First-principles data

Compound & Symmetry & Case & Method & Remark & Result \\
\hline
CaMg2P2 & P63/mmc, #194 & - & a fit to the RPA's screening (on r²SCAN's bands) & - & screening wave vector 1.19 Å⁻¹ \\
CuO3Ta & C2/m, #12 & temperature: 300, mass of: Cu, mass: 254.0 & Boltzmann equation in PET-MAD, on a structure that the potential relaxed and DFT didn't, with Cu's mass set to 254 & - & relative coherence contribution to the lattice thermal conductivity at 300 K (BTE, machine-learned potential, mass of one element modified) 10.00 %; MLP-BTE ratio of four-phonon to total scattering for heat-conducting modes at T = 300 K, with the mass of one atomic species altered 13.0 %; phonon MFP at 50% κ_L accumulation at 300 K from the MLIP-based BTE with the atomic mass of one element modified 16.9 nm; lattice thermal conductivity along the a axis at 300 K from the Boltzmann transport equation using a machine learning interatomic potential, with the mass of one element altered 2.17 W/(m K); BTE-calculated LTC along the b axis at 300 K using a machine-learned force field with one element assigned a different mass 1.75 W/(m K); κ_lat,c (300 K, BTE, ML potential, mass substitution on one element) 2.90 W/(m K) \\
KWO3 & Pm-3m & - & r²SCAN, for the best-conducting or the mean polarisation & - & ħω_p of the lowest plasmon (most conductive polarisation or polarisation average) 2.47 eV \\
Al2Ca3F2O13Si3Ti & P-1, #2 & - & r²SCAN with independent particles and HSE06's gap, at 589 nm & - & birefringence Δn at 589 nm for a photon energy below the direct gap 0.065; refractive index at 589 nm (for photon energies below the direct gap) 1.76 \\
Li2P2Th & P-3m1, #164 & (0001)-oriented surface & r²SCAN+rVV10 & - & surface formation energy 0.49 J/m^2 \\
CuOTl & P41, #76 & - & DFT-HSE06 & - & mean atomic volume 21.8 Å3/atom \\
ordered W0.5Mo0.5O2 & Cmmm, #65 & - & Boltzmann equation in r²SCAN+U & without scattering by spins & r2SCAN+U Boltzmann-transport phonon thermal conductivity anisotropy factor (highest/lowest direction) at T = 300 K 2.58; lowest directional κ_L at 300 K (r2SCAN+U, phonon BTE) 25.72 W/(m K); r2SCAN+U direction-averaged lattice thermal conductivity κ_L at 300 K 39.9 W/(m K) \\
Ni4P2Y & P42/mnm, #136 & - & phonons alone in r²SCAN, at 300 K & - & r2SCAN electron mean free path at 300 K 3.8 nm \\
Hf4N & Pm-3m & - & the bands' velocities (r²SCAN, with PBEsol's spin-orbit correction) & - & ω_p (r2SCAN + SOC correction, if any) 3.94 eV \\
SnTe3Zr & R-3, #148 & - & DFT-HSE06 & - & mean atomic volume 34.0 Å3/atom \\
CuO3Tm & Pnma, #62 & - & r²SCAN+U+rVV10 with independent particles and r²SCAN+U+rVV10's gap, where absorption reaches 1 per μm & by direct transitions alone, 0.09 eV above the indirect gap & photon energy at α = 1 × 10⁴ cm⁻¹ 1.26 eV \\
Cl4GeZn & P21/c, #14 & - & DFT-HSE06 & - & calculated E_g (direct) 4.89 eV; ρ_calc 2.45 g/cm3; formation energy with respect to competing phases 49 meV/atom \\